* PdTa2S2Se4 in No. 12, 2D slab, 2-layer-thick film: vdW-DF-C09 work function 5.43 eV